Q: What does DFT-HSE06 give for the (100) surface of Au4Cu3 intermetallic (I4/mmm, #139) (d_slab = 7.3 Å) (remark: doubtful: it includes the strain energy of another functional's geometry)?
A: The E_surf is 1.08 J/m^2.

Task: estimate the DFT (LDA) result for the Mg3Se2Te(010) surface (Cc, #9) (d_slab = 13.0 Å) (remark: doubtful: it includes the strain energy of another functional's geometry).
Answer: E_surf 0.54 J/m^2

Q: What does DFT-HSE06 give for the (10-10) surface of LaScNi2Sn2 (P-3m1) (11.5 Å film) (remark: doubtful: it includes the strain energy of another functional's geometry)?
A: The E_surf is 1.65 J/m^2.

Q: What does DFT-PBEsol give for the (10-10) surface of Ti2Ru3Ga (P-3m1) (3.7 Å film)?
A: The E_surf is 2.84 J/m^2.

Task: estimate the DFT-PBEsol result for the rock-salt NpSe(110) surface (d_slab = 6.0 Å).
Answer: E_surf 1.32 J/m^2

Q: What does DFT-PBEsol give for the (001) surface of Sr5O4 (I4/m) (10.4 Å film)?
A: The E_surf is 0.38 J/m^2.

Q: What does PET-OMat-S (machine-learned potential) give for the (110) surface of Ca3Mg2Ag intermetallic (P4/mmm, #123) (d_slab = 10.5 Å)?
A: The E_surf is 0.49 J/m^2.

Q: What does optPBE-vdW give for the (10-10) surface of BaPdAg2In4 intermetallic (R-3m, #166) (d_slab = 6.7 Å) (remark: doubtful: it includes the strain energy of another functional's geometry)?
A: The E_surf is 0.70 J/m^2.

Task: estimate the DFT-PBEsol result for the (11-20) surface of ScVB4 (scandium vanadium boride) (P6/mmm, #191) (d_slab = 4.5 Å).
Answer: E_surf 3.68 J/m^2

Q: What does rev-vdW-DF2 give for the (010) surface of Au3In2Sn intermetallic (P2_1/m, #11) (d_slab = 3.8 Å) (remark: doubtful: it includes the strain energy of another functional's geometry)?
A: The E_surf is 0.60 J/m^2.

Task: estimate the optPBE-vdW result for the (100) surface of BaAgSeF (P4/nmm) (6.5 Å film) (remark: doubtful: it includes the strain energy of another functional's geometry).
Answer: E_surf 0.72 J/m^2

Q: What does r²SCAN+D3(BJ) give for the (110) surface of TiV4Pt5 (P4/mmm) (7.6 Å film) (remark: doubtful: it includes the strain energy of another functional's geometry)?
A: The E_surf is 3.29 J/m^2.

Q: What does DFT-HSE06 give for the Sr2Ni4GeSi(10-10) surface (P-3m1, #164) (d_slab = 3.5 Å) (remark: doubtful: it includes the strain energy of another functional's geometry)?
A: The E_surf is 1.46 J/m^2.

Q: What does DFT-HSE06 give for the ThPo2Br2(001) surface (C2/m, #12) (d_slab = 13.5 Å) (remark: doubtful: it includes the strain energy of another functional's geometry)?
A: The E_surf is 0.04 J/m^2.

Task: estimate the DFT-PBEsol result for the (100) surface of CaFeNiAs2 (I-4m2) (7.9 Å film) (remark: not the ground state).
Answer: E_surf 1.29 J/m^2

Task: estimate the HISS result for the (0001) surface of Fe6Co (R-3m) (11.3 Å film) (remark: doubtful: it includes the strain energy of another functional's geometry).
Answer: E_surf 2.18 J/m^2